r2SCAN meta-GGA predicts that Zr6MnLi2Cl15 (#139) has a ΔHf of -1.93 eV/atom.
r2SCAN+U+rVV10 predicts that Na3Mn2Cl8 (C2/m) has a ΔHf of -1.67 eV/atom.
r2SCAN meta-GGA predicts that IrY2Se (#166) has a ΔHf of -1.40 eV/atom.
r2SCAN meta-GGA predicts that Ag8Sc3 (#12) has a ΔHf of -0.20 eV/atom.
r2SCAN meta-GGA gives Ni3Co2La (#51) a ΔHf of -0.08 eV/atom.
r2SCAN+rVV10 predicts that NaCs2GeSb2 (#72) has a ΔHf of -0.47 eV/atom.
r2SCAN+U predicts that PuCaO2Br (#11) has a ΔHf of -3.09 eV/atom.
r2SCAN meta-GGA predicts that Pd2CaF11 (#140) has a ΔHf of -1.90 eV/atom.